First-principles data

- amorphous SiO2 with 4.1×10¹⁴ OH/cm², H2O adsorbed on a full inhibitor layer of benzotriazole (bound by benzotriazole + OH* → C6H4N3* + H2O; 2.1 per nm²), 1.45 nm² supercell: transition-state theory on HSE06-D3(BJ)//r2SCAN+rVV10 (remark: r2SCAN+rVV10 missed its lab check on layers' densities and losses; one patch of a glass that a learned potential made; the slab has a lower form) Arrhenius E_des for intact molecular desorption at 250 °C 0.53 eV, 150 °C rate constant for desorption as the intact molecule, as log10(k/s⁻¹) 10.3, 250 °C rate constant for desorption as the intact molecule, as log10(k/s⁻¹) 11.5, 350 °C rate constant for desorption as the intact molecule, as log10(k/s⁻¹) 12.3, 450 °C rate constant for desorption as the intact molecule, as log10(k/s⁻¹) 12.9
- monoclinic P21/c Hf0.5Zr0.5O2 doped with 6.25% Si on the cation sites, Hf15Zr15Si2O64 SQS supercell, one configuration, matched to the polar phase's (001) plane at -3% biaxial strain, own lowest-energy orientation: r2SCAN (remark: not checked against measurements; the monoclinic phase is strongly distorted) total energy relative to the ferroelectric orthorhombic (Pca2_1) film -44.2 meV per formula unit